Simulation summary

Calculations on Ti3B4 (Immm) (orientation-averaged, single crystal, diffuse surface scattering (p = 0)) with r²SCAN + a Boltzmann size-effect model (remark: not checked against measurements; its bulk resistivity comes from a calculation that missed its lab check) yield a 295 K resistivity of a 5 nm-thick film of 31.2 μΩ·cm, a 295 K resistivity of a 10 nm-thick film of 23.3 μΩ·cm, a 295 K resistivity of a 20 nm-thick film of 18.9 μΩ·cm and a 295 K resistivity of a 50 nm-thick film of 16.3 μΩ·cm.
With r²SCAN + a Boltzmann size-effect model, we obtain for Re3N (P-6m2) ((11-20) top surface, current along [1-100], single crystal with fully diffuse surfaces) (remark: not checked against measurements; its bulk resistivity comes from a calculation that missed its lab check) a 295 K resistivity of a 5 nm-thick film of 27.9 μΩ·cm, a 295 K resistivity of a 10 nm-thick film of 22.3 μΩ·cm and a 295 K resistivity of a 20 nm-thick film of 19.4 μΩ·cm.
With r²SCAN + a Boltzmann size-effect model, we obtain for HfNi2Si2 (I4/mmm) (orientation-averaged, single crystal, diffuse surface scattering (p = 0)) (remark: not checked against measurements; its bulk resistivity comes from a calculation that missed its lab check) a 295 K resistivity of a 5 nm-thick film of 23.2 μΩ·cm, a 295 K resistivity of a 10 nm-thick film of 18.2 μΩ·cm, a 295 K resistivity of a 20 nm-thick film of 15.5 μΩ·cm and a 295 K resistivity of a 50 nm-thick film of 13.9 μΩ·cm.
Calculations on TiNi2Cu (Pmmn) ((100) top surface, in-plane current perpendicular to [001], single crystal, fully diffuse surfaces, setting with a < b) with r²SCAN + a Boltzmann size-effect model (remark: not checked against measurements; its bulk resistivity comes from a calculation that missed its lab check) yield a 295 K resistivity of a 5 nm-thick film of 28.5 μΩ·cm, a 295 K resistivity of a 10 nm-thick film of 20.3 μΩ·cm and a 295 K resistivity of a 20 nm-thick film of 16.1 μΩ·cm.